First-principles data

Q: What does r2SCAN give for a self-trapped hole (STH) in Ge(SeO3)2 (#14)?
A: The self-trapping energy is 0.59 eV, the energy level above the valence band maximum is 1.62 eV, the energy cost of the lattice distortion is 1.03 eV and the hopping energy barrier E_hop is 0.20 eV.

Task: estimate the r2SCAN result for Ba5Au2In (#140).
Answer: saturation magnetization 0.013 T and spin polarization at EF 19 %

Task: estimate the r2SCAN+rVV10 with HSE06 band edges result for the sulfur self-interstitial (S_i) in aluminium thiophosphate (AlPS4) (#112) (at the chemical potential limit most favorable to the defect).
Answer: energy of formation for net charge +2 with the electron chemical potential at the VBM 0.56 eV, energy of formation for net charge +1 with the electron chemical potential at the VBM 0.33 eV, energy of formation for net charge 0 with the electron chemical potential at the VBM 0.76 eV, energy of formation for net charge -1 with the electron chemical potential at the VBM 3.94 eV and energy of formation for net charge -2 with the electron chemical potential at the VBM 6.45 eV

Task: estimate the r2SCAN result for Se in dilute solid solution in ordered NiGe0.25Si0.75 (#11) (remark: it replaces Ge; with a chemical potential of 0.0 eV for the replaced atom).
Answer: solution energy E_sol (elemental solute reference) 0.89 eV

Q: What does r2SCAN give for the (100) surface of Ti3Sn (Pm-3m) (ending in TiSn over 2 Ti)?
A: The work function φ is 4.00 eV.

Task: estimate the r2SCAN result for Zr3Al3C5 (#194).
Answer: formation energy per atom -0.69 eV/atom

Task: estimate the r2SCAN with HSE06 band edges result for Al on Ti's site in ZnTiF6 (R-3) (remark: further charges may be stable).
Answer: number of unpaired electrons in the 0 charge state 1 and number of unpaired electrons in the -1 charge state 0.00

Q: What does r2SCAN give for a germanium–nitrogen defect pair (Ge_La–N_O) in hexagonal lanthanum sesquioxide (#164)?
A: The metastable trap level Et − Ev (+4/+3) is 0.63 eV, the metastable trap level Et − Ev (+2/+1) is 1.64 eV, the metastable trap level Et − Ev (+1/0) is 0.93 eV and the metastable trap level Et − Ev (0/−1) is 3.42 eV.